Calculated properties

r2SCAN+rVV10 run on Cs₂InBTe₅ in P1 finished: theoretical smallest direct band-gap energy E_g,dir = 1.49 eV
a learned potential, on slabs that it relaxed and DFT didn't run on SnO₂ in Pbca finished: area-weighted surface energy of the Wulff shape (MLIP-relaxed slabs, no DFT relaxation) = 1.62 J m⁻², fractional contribution of the dominant facet family to the Wulff surface area, using MLFF-relaxed rather than DFT-relaxed slabs = 30 %, flatness of the Wulff polyhedron based on surface slabs relaxed only with a machine-learned force field = 1.02, elongation of the Wulff construction from slabs optimized with a machine learning interatomic potential but not with DFT = 1.19, sphericity of the equilibrium crystal shape from slabs relaxed with a machine-learning potential rather than DFT = 0.95
DFT-r2SCAN run on ZrCoGa₂ in I4mm finished: volume per atom = 15.1 Å³/atom
r2SCAN+rVV10 run on Mg₃HgSe₄ in P4̄3m finished: magnetic moment per atom = 0.00 Bohr magnetons per atom
DFT-r2SCAN run on GdMg₁₁Si₁₂O₃₆ in Pmm2 finished: maximum local moment m_max = 7.05 μ_B, μ_0M_s = 0.00 T, energy by which FM order is favored over the best competing order = -2 meV per magnetic atom
DFT-r2SCAN run on TaNbSi(210) surface in Pnma (remark: on (210), next to Nb and Ta) finished: E_FS(CH₄ dissociation, adjacent fragments, r²SCAN) = -1.53 eV
r2SCAN+rVV10 run on Pb₈Te in I4/mmm finished: formation energy = -0.01 eV per atom
r2SCAN+rVV10 run on Li₂AgI₃ in C2/m finished: formation energy = -0.98 eV per atom
r2SCAN+U run on Fe₃Al₂Si₃O₁₂ in Cc finished: shear modulus of elasticity = 96 GPa, Young's modulus = 244 GPa; vs measured: Fe3Al2Si3O12 (almandine, Ia-3d): Young's modulus 241.8 GPa; Fe3Al2Si3O12 (garnet, Ia-3d): shear modulus 98 GPa (298 K)
RPBE run on Ni₂Cu₃Al₃(011̄8) surface in R3̄m finished: E_ad of H using RPBE = -0.21 eV
DFT-HSE06 run on LiCuZnGeS₄ in I4̄ finished: volume per atom = 19.5 Å³/atom
DFT-r2SCAN run on K5Au3Hf4O12 in P-62m finished: volume per atom = 15.4 Å³/atom
DFT-r2SCAN run on K3Na3AlO4F in P63mc finished: volume per atom = 15.0 Å³/atom
DFT-r2SCAN run on V₂Mo₁₅In₂ in P4/mmm finished: mass per unit volume = 9.48 g/cm3, formation energy with respect to competing phases = 75 meV atom⁻¹, cohesive energy = 5.17 eV per atom, density of states at the Fermi energy = 0.70 per eV per atom
HSEsol run on Mg3HgTe4 in P-43m finished: theoretical smallest direct band-gap energy E_g,dir = 1.97 eV, theoretical band gap with SOC = 1.68 eV, mass per unit volume = 4.89 g/cm3, formation energy with respect to competing phases = 8 meV atom⁻¹
DFT-r2SCAN run on Y₂Cu₅Be₂Al₃ in Pmmn finished: shear modulus of elasticity = 70 GPa, Young's modulus = 175 GPa
DFT-HSE06 run on ScGeTe₃ in R3̄ finished: theoretical smallest direct band-gap energy E_g,dir = 1.45 eV, theoretical band gap with SOC = 0.71 eV
DFT-HSE06 run on GdCuO₂ in R3̄m finished: theoretical smallest direct band-gap energy E_g,dir = 4.01 eV, mass per unit volume = 6.52 g/cm3, formation energy with respect to competing phases = -15 meV atom⁻¹
r2SCAN+U run on Ba4CaLaFe6O16 in Pmmm finished: volume per atom = 13.1 Å³/atom
DFT-r2SCAN run on Gd₄NiGe₃O₁₃ in P6₃ (remark: the magnetic order is undecided) finished: magnetic moment per atom = 0.00 Bohr magnetons per atom
DFT-r2SCAN run on Zr3WRe5 in R-3, species: O2 finished: −ΔE_rxn for O₂ uptake = 10.70 eV per molecule, relative mass taken up as O₂ in the first step = 1.2 %
DFT-r2SCAN run on Zr₇WB₁₆ in P6/mmm finished: shear modulus of elasticity = 231 GPa, Young's modulus = 531 GPa
r2SCAN, at 300 K with vibrations run on Zr₁₃Hg₆N₈ in P3̄m1 finished: equilibrium volume at 300 K (r2SCAN + phonons) = 16.45 Å³/atom
r2SCAN+rVV10 run on HgZn₄BeTe₆ in Cm finished: mass per unit volume = 6.10 g/cm3, formation energy with respect to competing phases = 18 meV atom⁻¹, cohesive energy = 2.64 eV per atom
DFT-r2SCAN run on ScWB₃(101) surface in Cmcm finished: electron work function = 4.05 eV
DFT-r2SCAN run on FeSi(201̄) surface in C2/m finished: E_surf = 1.85 J m⁻²
r2SCAN+D4 run on Cu₂HfI₆ in P2₁/c finished: magnetic moment per atom = 0.00 Bohr magnetons per atom
r2SCAN0 run on RbAg₇Bi₈F₃₂ in P4/mmm finished: formation energy = -2.22 eV per atom
r2SCAN+rVV10 run on Tl2Ag2TiTe4 in P42/mcm finished: volume per atom = 31.4 Å³/atom
DFT-r2SCAN run on Sc₅Hf₆N₁₂ in Cmcm finished: formation energy = -2.05 eV per atom
DFT-r2SCAN run on BaZnAsF in P4/nmm finished: magnetic moment per atom = 0.00 Bohr magnetons per atom
DFT-r2SCAN run on Ni₁₈ZnGa₁₁Al₆ in P6̄2m finished: B_0 = 146 GPa